SiMe3Cl adsorbed on α-cristobalite SiO2(101) with 2.4 OSiMe3 and 2.4 OH per nm² (coverage 0.61 per nm², intact) was studied in r2SCAN+rVV10 (remark: not checked against measurements; one of several forms of this termination), where its adsorption energy (negative if bound) equals -0.40 eV.
NH2 adsorbed on amorphous Si3N4 with 4.3 NH2 and 4.3 NH per nm² (coverage 0.86 per nm², intact) was studied in RPBE-D3//r2SCAN+rVV10 (remark: not checked against measurements; one small patch, and a learned potential made the glass; the surface is metastable, as it has a lower form; a bond of the surface opens), where its adsorption energy (negative if bound) equals -1.75 eV.
Within optB88-vdW//rev-vdW-DF2, RuO3 adsorbed on Si-precovered Ru(0001) with 15.7 Si atoms per nm² (1.02 nm² cell) (remark: the same calculation in rev-vdW-DF2 missed its lab check on clean surfaces; the surface itself rearranges; an adsorbed state may be short-lived; the layer is metastable) is found to have an adsorption energy (negative if bound) of -6.22 eV and a change in adsorption energy from the clean surface (positive if weaker) of -1.34 eV.
CH3 adsorbed on Mo(321) precovered with 5.4 C per nm² (1.11 nm² cell) was studied in r2SCAN+rVV10//rev-vdW-DF2 (remark: the same calculation in rev-vdW-DF2 missed its lab check on clean surfaces; the surface itself rearranges; the layer rearranges into a lower form than its reference), where its adsorption energy (negative if bound) equals -3.14 eV and its change in adsorption energy from the clean surface (positive if weaker) equals -0.31 eV.
SF4 on amorphous Al2O3 with 7.2 OH/nm² (coverage 0.90 per nm², intact) was studied in RPBE-D3//r2SCAN+rVV10 (remark: not checked against measurements; partly dissociated, with a bond stretched by over 18%; one small patch, and a learned potential made the glass; the surface is metastable, as it has a lower form; at best metastable, as a reacted form is lower in r2SCAN+rVV10), where its adsorption energy (negative if bound) equals -0.71 eV.
Mo(C6H6)2 on the 2×1 Si(100) surface, each dimer half OH- and half H-terminated, with the OH ends all on one side of the row (coverage 0.85 per nm², intact) was studied in RPBE-D3//r2SCAN+rVV10 (remark: not checked against measurements; the gap nearly closes, so it's sensitive to the cell and method), where its adsorption energy (negative if bound) equals -0.66 eV.
Within r2SCAN+rVV10, Al(NMe2)3 adsorbed on bare monoclinic HfO2(-111) (coverage 0.76 per nm², intact) (remark: not checked against measurements; counts from the monomer, though the vapour can be largely dimers) is found to have an adsorption energy (negative if bound) of -4.24 eV.
Al(C2H5)2Cl adsorbed on Al/Co-terminated CoAl(110) was studied in r2SCAN+rVV10//rev-vdW-DF2 (remark: the same calculation in rev-vdW-DF2 missed its lab check; the slab's lower magnetic state isn't used), where its adsorption energy (negative if bound) equals -1.98 eV and its formation energy (against Al(s), CH4(g), HCl(g) and H2(g)) equals 0.03 eV.
Ru(EtCp)2 adsorbed on fluorinated monoclinic ZrO2(-111), with 18.0 F per nm² (coverage 0.75 per nm², intact) was studied in RPBE-D3//r2SCAN+rVV10 (remark: not checked against measurements; the surface is metastable, as it has a lower form), where its adsorption energy (negative if bound) equals -0.61 eV.
Within optB88-vdW//rev-vdW-DF2, the CH3Br/TiSi2(021) adsorption system (C49 phase, Si outermost layer, axes ordered a < c < b) (remark: the same calculation in rev-vdW-DF2 missed its lab check) is found to have an adsorption energy (negative if bound) of -0.41 eV and a formation energy (against CH4(g), HBr(g) and H2(g)) of 0.32 eV.
AlH2(N(CH3)2)* on mixed Al/Rh-terminated RhAl(110) was studied in r2SCAN+rVV10//rev-vdW-DF2 (remark: the same calculation in rev-vdW-DF2 missed its lab check), where its adsorption energy (negative if bound) equals -3.69 eV and its formation energy (against Al(s), CH4(g), NH3(g) and H2(g)) equals -0.94 eV.
HfCl4 on Ir(111) precovered with 0.25 ML O in fcc sites, (2×2) cell (coverage 0.98 per nm², intact) was studied in vdW-DF2 (remark: not checked against measurements), where its adsorption energy (negative if bound) equals -1.27 eV.
Ni(tmeda)Cl2 adsorbed on Al/Ni-terminated NiAl(110) precovered with 6.1 Cl per nm² (1.64 nm² cell, tmeda: tetramethylethylenediamine) was studied in RPBE//rev-vdW-DF2 (remark: the same calculation in rev-vdW-DF2 missed its lab check on clean surfaces; the search may have missed a lower arrangement of the layer; may be bound too weakly, as this method favours another spin), where its adsorption energy (negative if bound) equals 0.06 eV and its change in adsorption energy from the clean surface (positive if weaker) equals 0.14 eV.
Within RPA@PBEsol//r2SCAN+rVV10, HF adsorbed on hydroxylated rutile SnO2(110), with 4.7 terminal OH and 4.7 bridging OH per nm² (coverage 0.78 per nm², intact) (remark: not checked against measurements; partly dissociated, with a bond stretched by over 18%; depends on the slab's thickness) is found to have an adsorption energy (negative if bound) of -0.52 eV.
Within RPBE//rev-vdW-DF2, SiH2F2 on Ni/Si-terminated NiSi(111) (remark: the same calculation in rev-vdW-DF2 missed its lab check) is found to have an adsorption energy (negative if bound) of 0.12 eV and a formation energy (against HF(g), SiH4(g) and H2(g)) of -2.10 eV.
Within ωB97M-V//r2SCAN+rVV10, hydroxylated anatase TiO2(001) (4.7 terminal OH per nm²) with adsorbed SiF4 (coverage 0.78 per nm², intact) (remark: not checked against measurements; distant slab atoms move, so it may depend on the cell's size; the real surface's reconstruction is left out) is found to have an adsorption energy (negative if bound) of -1.16 eV.